Task: estimate the hybrid DFT (HSE06) result for CuBe2AlSe4 [No. 7].
Answer: computed E_gap 3.23 eV

Q: What does hybrid DFT (HSE06) give for Zn2Al2TaN5 [No. 4]?
A: The computed E_gap is 4.37 eV.

Task: estimate the DD-r2SCANH with spin-orbit coupling result for ZrTiN2Cl2 [P21/m].
Answer: computed E_gap 2.63 eV

Task: estimate the DFT (r2SCAN) result for YRh3B2 [P6/mmm].
Answer: computed E_gap 0.00 eV

Q: What does hybrid DFT (HSE06) give for HfGe2O6 [No. 136]?
A: The computed E_gap is 4.41 eV.

Q: What does hybrid DFT (HSE06) give for Rb2SnSb2 [No. 72]?
A: The computed E_gap is 1.18 eV.

Q: What does G0W0 with spin-orbit coupling give for TlSrF3 [No. 129]?
A: The computed E_gap is 5.94 eV.

Task: estimate the HSEsol result for Ba3GeCl2 [Immm] (no spin).
Answer: computed E_gap 0.00 eV

Task: estimate the GW (G0W0 from r2SCAN) result for potassium phosphide (K3P) [No. 194] (start: r²SCAN).
Answer: computed E_gap 1.12 eV

Task: estimate the DFT (r2SCAN) result for Mn6Co2N [I4/mmm].
Answer: computed E_gap 0.00 eV

Task: estimate the DFT (PBE) result for Ti3Fe3Si2B [No. 189].
Answer: computed E_gap 0.00 eV

Task: estimate the hybrid DFT (HSE06) result for CaSO4 [I41/a].
Answer: computed E_gap 8.21 eV